First-principles data

* Cu6In3AlGa2O12 (#162): DFT-PBE energy of formation -1.29 eV/atom
* LuYO3 (P3m1), (11-20) surface, 5.4 Å film: DFT-PBE ionization energy 3.96 eV
* ordered Sb2S1.5Te1.5 (#8), nanosheet, 2 layers: PBE+D3(BJ) (remark: doubtful) electron affinity 4.21 eV
* ordered CdS0.5Se0.5 (#160): GLLB-SC calculated smallest direct gap 1.703 eV
* Lu3InN4 (#12), V_In⁰, 32-atom cell: DFT-PBEsol (remark: doubtful) net spin moment of the cell 0.337 μB, largest spin moment on one atom 0.065 μB
* BiSbTe3 (#11): DFT (LDA) (remark: doubtful: it includes the strain energy of another functional's geometry) energy of formation -0.15 eV/atom
* InGaS3(010) (#8), 7.7 Å film: MACE-MPA-0 (machine-learned potential) surface energy 0.25 J/m2
* WMoSi4 (C2/m), (100) surface, 15.7 Å film: DFT-PBE density of states within about 0.2 eV of the Fermi level 0.292 states/eV per atom
* ordered Hg0.5Zn0.5S(11-20) (#156), 5.9 Å film: DFT-PBEsol ionization energy 6.00 eV
* Cd2Zn2SnGeO8 (#25): DFT-PBE mean electron mass 0.16 m_e
* HgZnSeTe (#160), Hg_Se⁰, 28-atom cell: LAK calculated widest gap near the Fermi level 1.100 eV, calculated gap between filled and empty levels 0.000 eV
* wurtzite CdTe, Br_Te, 1 in 18: DFT-PBE (remark: doubtful) substitution energy 0.31 eV